{"formula": "Li3AgGe2O6", "sg": "P21", "xc": "r²SCAN+D3(BJ)", "formation energy [eV per atom]": -1.78}
{"formula": "tetragonal Sr4SbBiO", "sg": "#107", "xc": "GGA-PBEsol", "formation energy [eV per atom]": -1.58}
{"formula": "orthorhombic CaMgRh2C2", "sg": "#69", "xc": "LDA", "remark": "doubtful: it includes the strain energy of another functional's geometry", "formation energy [eV per atom]": 0.12}
{"formula": "monoclinic Fr2Li3I4Br", "sg": "#12", "xc": "PET-MAD-S 1.6+D3(BJ) (machine-learned potential)", "formation energy [eV per atom]": -1.77}
{"formula": "tetragonal Ba2Al7Sn", "sg": "#115", "xc": "GGA-PBEsol", "formation energy [eV per atom]": -0.27}
{"formula": "rhombohedral AgCuF6", "sg": "#148", "xc": "LDA", "formation energy [eV per atom]": -1.28}
{"formula": "tetragonal Pt8Sn", "sg": "#139", "xc": "HSE06", "formation energy [eV per atom]": -0.24}
{"formula": "cubic Sr4As", "sg": "#221", "xc": "GGA-PBEsol", "formation energy [eV per atom]": -0.47}
{"formula": "rhombohedral Na2SrGeI6", "sg": "#146", "xc": "r²SCAN", "formation energy [eV per atom]": -1.38}
{"formula": "tetragonal Pd3Al", "sg": "#140", "xc": "BEEF-vdW", "formation energy [eV per atom]": -0.62}
{"formula": "NiCu2Zn", "sg": "Fm-3m", "xc": "mBEEF", "formation energy [eV per atom]": -0.04}
{"formula": "rhombohedral CsScSTe", "sg": "#160", "xc": "TM", "formation energy [eV per atom]": -1.54}